First-principles data

r2SCAN+rVV10 run on SiTeO₅ (P2₁2₁2₁) finished: average volume per atom = 13.1 Å³/atom
r2SCAN+rVV10 run on lithium ozonide (Cmcm) finished: formation enthalpy = -0.67 eV atom⁻¹
r2SCAN meta-GGA run on Cr3Zn (Pm-3n) finished: incompressibility = 92 GPa
r2SCAN meta-GGA run on YFeOs (Pnma) finished: average volume per atom = 18.3 Å³/atom
HSE06+D3 run on zirconyl oxalate (C2/c) finished: theoretical E_gap = 4.66 eV
r2SCAN+U run on copper pyroarsenate (C2/m) finished: incompressibility = 92 GPa
r2SCAN meta-GGA run on ScTi₂N (Cmmm) finished: average volume per atom = 15.1 Å³/atom
r2SCAN meta-GGA run on ReCoCu₂AuGe (Cm) finished: volumetric mass density = 12.84 g cm⁻³, energy relative to competing phases = 84 meV atom⁻¹, cohesive energy = 4.53 eV atom⁻¹, DOS(E_F) = 0.36 per eV per atom
r2SCAN+rVV10 run on In₄As₂Se₃ (P3m1) finished: volumetric mass density = 5.67 g cm⁻³, energy relative to competing phases = 22 meV atom⁻¹, cohesive energy = 3.27 eV atom⁻¹
r2SCAN meta-GGA run on K₅SiN₃ (P2₁/m) finished: average volume per atom = 33.5 Å³/atom
the relaxation of a second structure type (r2SCAN+rVV10) run on aluminum nitride (F-43m) finished: change in DFT band gap on transformation to the rock-salt structure = 1.63 eV, relative volume change on going to the rocksalt phase = -21.1 %
HSE06 hybrid DFT run on chlorine pentafluoride (Pnma) finished: theoretical E_gap = 5.61 eV
r2SCAN meta-GGA run on Sr₂ZnI₆ (Pc) finished: formation enthalpy = -1.52 eV atom⁻¹
r2SCAN meta-GGA run on Zr₂Ti₆CrMn₆Fe₉ (R-3m), (10-10) slab finished: E_surf = 2.36 J/m²
r2SCAN meta-GGA run on Cr₃Fe₃Si₂B (P-62m) finished: theoretical E_gap = 0.00 eV
r2SCAN meta-GGA run on Y₂PtAs₂ (P6₃/mmc) finished: G-modulus = 48 GPa, tensile modulus = 125 GPa
r2SCAN+rVV10 run on Ca₂Bi₂(PO₄)₃Cl (P1) finished: theoretical E_gap = 3.79 eV
r2SCAN meta-GGA run on SrNbVO6 (C2) finished: formation enthalpy = -2.98 eV atom⁻¹
r2SCAN+rVV10 run on Cu₂HgSn₂O₄ (P-3m1) finished: average volume per atom = 15.8 Å³/atom
r2SCAN meta-GGA run on Zn₂Co₃ReAsS₇ (P-43m) finished: net magnetic moment μ = 0.00 μ_B/atom
r2SCAN with spin-orbit coupling run on Sn₄TeS₃ (Pm-3m) finished: r2SCAN energy distance from E_F to the closest Weyl or Dirac node = 0.04 eV, k-space separation of the Weyl nodes closest to the Fermi level (r2SCAN) = 0.00 Å⁻¹
r2SCAN meta-GGA run on AgAlTi₂O₆ (P-3m1) finished: net magnetic moment μ = 0.00 μ_B/atom
r2SCAN meta-GGA run on Ti4MnBi2 (I4/mcm), (110) surface finished: E_surf = 0.81 J/m²
r2SCAN+rVV10 run on PdGa₂Se₄ (I-42d) finished: theoretical E_gap = 0.00 eV
r2SCAN meta-GGA run on Sr₂CrRuO₆ (Cmc2₁) finished: formation enthalpy = -2.40 eV atom⁻¹
r2SCAN+D4 run on SbSe (P-3m1), (0001) slab finished: E_surf = 0.13 J/m²
HSE06 hybrid DFT run on calcium scandate (Pnma) finished: net magnetic moment μ = 0.00 μ_B/atom
r2SCAN meta-GGA run on ZrPd₂Pt (Cmcm) finished: average volume per atom = 16.1 Å³/atom
r2SCAN meta-GGA run on fergusonite lanthanum niobate, species: Si, start: crystal finished: driving force (−ΔE) for reaction with solid Si = 1.26 eV per Si atom, first-stage gravimetric Si uptake capacity = 4.7 %
r2SCAN meta-GGA run on ZrGe₂N₄ (P-3m1) finished: volumetric mass density = 5.66 g cm⁻³, cohesive energy = 5.27 eV atom⁻¹
r2SCAN meta-GGA run on WMoRe₄C₄ (P-6m2) finished: theoretical E_gap = 0.00 eV
r2SCAN meta-GGA run on ScW (Fd-3m) finished: volumetric mass density = 10.45 g cm⁻³, energy relative to competing phases = 258 meV atom⁻¹, cohesive energy = 5.74 eV atom⁻¹, DOS(E_F) = 1.60 per eV per atom